At the vdW-DF-cx level, Zn5MgO6 [C222, #21] (+1.6% isotropic strain within the (010) plane) shows a directional harmonic mean hole mass ⟨1/m_h*⟩⁻¹ of 0.580 mₑ. According to rev-vdW-DF2, SiO2 [P2_1/c, #14] has a directional harmonic mean hole mass ⟨1/m_h*⟩⁻¹ of 3.232 mₑ. According to rVV10, CH4N2Se [Pmc2_1, #26] has a directional harmonic mean hole mass ⟨1/m_h*⟩⁻¹ of 1.037 mₑ. According to GGA-PBEsol, SnPb2SrTe3S [Pm, #6] (remark: doubtful) has a directional harmonic mean hole mass ⟨1/m_h*⟩⁻¹ of 0.122 mₑ. At the PBEsol+D3 level, SrAsH [R3m] (+0.75% biaxial strain in the (0001) plane) shows a directional harmonic mean hole mass ⟨1/m_h*⟩⁻¹ of 0.230 mₑ, a strain energy E_s of 0.448 meV/atom and a direction-averaged in-plane stress σ_ip (positive for tension) of 0.538 GPa. According to r²SCAN, Pb3Mg3Se5Te [P3m1, #156] has a directional harmonic mean hole mass ⟨1/m_h*⟩⁻¹ of 0.975 mₑ. At the r²SCAN level, Ca4TaNbO9 [P3c1] (remark: doubtful) shows a directional harmonic mean hole mass ⟨1/m_h*⟩⁻¹ of 6.069 mₑ. At the PBEsol+D3(BJ) level, LuOH [F-43m, #216] shows a directional harmonic mean hole mass ⟨1/m_h*⟩⁻¹ of 1.632 mₑ, a G_Hill of 84.30 GPa, an isotropic Young's modulus in the Voigt–Reuss–Hill (VRH) scheme of 213.3 GPa, a C11 of 276.7 GPa and a C12 of 88.77 GPa. At the r²SCAN level, GaIn4AsP4 [R3m] shows a directional harmonic mean hole mass ⟨1/m_h*⟩⁻¹ of 0.152 mₑ. According to GGA-PBEsol, Al5PAs2Sb2 [I-4m2] (on the lattice of Ga5PAs2Sb2) has a directional harmonic mean hole mass ⟨1/m_h*⟩⁻¹ of 0.224 mₑ, a G_Hill of 35.14 GPa, an isotropic Young's modulus in the Voigt–Reuss–Hill (VRH) scheme of 90.43 GPa, a C11 of 126.0 GPa and a C12 of 32.33 GPa. At the rev-vdW-DF2 level, Al2Mg2Se5 [P-3m1, #164] (sheared by +1.5% between the [1-100] and [0001] axes) shows a directional harmonic mean hole mass ⟨1/m_h*⟩⁻¹ of 0.601 mₑ, a strain energy E_s of 0.208 meV/atom and a shear stress of 0.187 GPa. At the TASK level, C5H3ClN2O2 [P1, #1] (external pressure of 4 GPa) (remark: doubtful) shows a directional harmonic mean hole mass ⟨1/m_h*⟩⁻¹ of 1.778 mₑ.